DFT results

Compound  Symmetry  System  Theory  HSE06 lattice thermal conductivity κ_lat in the c direction at 300 K from the phonon Boltzmann equation [W/m-K]
AsGeO₆Y  P312, #149  temperature: 300  HSE  11.97
AuNaS  C2/m, #12  temperature: 300  HSE  1.97
Al₂O₁₃Si₂SnTi₂  P312, #149  temperature: 300  HSE  10.81
Zn2GeO4  R-3  temperature: 300  HSE  10.08
BaNiO₃  P6₃cm, #185  temperature: 300  HSE  39.14
AgCsCuTaTe₄  Ama2, #40  temperature: 300  HSE  0.35
MgRh2S4  Fd-3m  temperature: 300  HSE  31.12
O₄Ra₂Si  Pnma, #62  temperature: 300  HSE  0.71
Ba₃Lu₄O₉  R3, #146  temperature: 300  HSE  1.55
Ge₂O₆Ti  Cmmm, #65  temperature: 300, grain: 20  HSE  30.92
AlBeCoO₄  P4₁22, #91  temperature: 300  HSE  46.80
N₂O₅Ti₄  P1̄, #2  temperature: 300  HSE  3.10
BaO₃Si  C2/c, #15  temperature: 300  HSE  2.46
N₂O₄ScSi₂Y  C2/c, #15  temperature: 300  HSE  11.86
AsN₃Zn₂  Imm2, #44  temperature: 300  HSE  37.89
phenacite (Be₂O₄Si)  -  temperature: 300  HSE  81.44
O₆Sr₃W  P2₁/c, #14  temperature: 300  HSE  1.14